Calculated properties

formula & space group & method & shear modulus (Hill average) [GPa] & Young's modulus (Hill average) [GPa] & Poisson's ratio (Hill average) & longitudinal speed of sound in a polycrystal [km/s] & transverse speed of sound in a polycrystal [km/s] & elastic Debye temperature [K] \\
\hline
Mg1 O6 Si2 Zn1 & Cm & MACE-MPA-0 (machine-learned potential) & 50.49 & 124.3 & 0.231 & 6.250 & 3.696 & 550.4 \\